Calculated properties

## GaLa2SbO7 (Imma, orthorhombic), T = 600 K
r²SCAN results
cutoff frequency for 50% of the phonon heat transport in 100 nm grains: 77 cm^-1
cutoff frequency for 90% of the phonon heat transport in 100 nm grains: 310 cm^-1

## Rh3YSi2 (Imma, orthorhombic)
r²SCAN results
% change in a per 1% change in cell volume: 0.25
percentage b-axis strain at 1% volumetric strain: 0.38
percent expansion of the c axis for 1% volume expansion: 0.37

## BaMn3(PO4)3 (Imma), at 600 K
r2SCAN+U results
percentage ratio of third-order to harmonic forces under classical thermal sampling: 20
4ph percentage of the scattering rate of heat-carrying modes: 12
percentage of κ_lat carried by phonon coherences: 30

## WNiHoNaO6 (P2_1, monoclinic), T = 600 K
r2SCAN+U results
cutoff frequency for 50% of the phonon heat transport in 100 nm grains: 57 cm^-1
cutoff frequency for 90% of the phonon heat transport in 100 nm grains: 205 cm^-1

## PdPb2Cl6 (P2_1/c, monoclinic), mobile holes (h⁺)
r2SCAN + SOC results
peak thermoelectric power factor per relaxation time at 300 K: 7.7 ×10¹⁰ W/(m K² s)
peak thermoelectric power factor per relaxation time at 600 K: 11 ×10¹⁰ W/(m K² s)
peak thermoelectric power factor per relaxation time at 900 K: 11 ×10¹⁰ W/(m K² s)

## hafnium oxysulfide (P2_13, cubic), mobile holes (h⁺)
HSE06 + SOC results
thermopower S with 1e+18 carriers/cm³ at 900 K: 704 μV K⁻¹
thermopower S with 1e+19 carriers/cm³ at 900 K: 506 μV K⁻¹
thermopower S with 1e+20 carriers/cm³ at 900 K: 312 μV K⁻¹
thermopower S with 1e+21 carriers/cm³ at 900 K: 145 μV K⁻¹

## HgK2O2 (I4/mmm, tetragonal)
r²SCAN results
remark: without LO-TO splitting
highest-frequency Γ mode without LO–TO splitting: 621 cm^-1

## ZnMnSi2O6 (C2/c)
r2SCAN+U and HSE06 results
centre of the most intense infrared absorption band: 895 cm^-1
intensity of the strongest infrared line: 1409 km/mol
total intensity of the IR-active modes: 7037 km/mol
maximum polar-mode LO frequency ωLO: 1118 cm^-1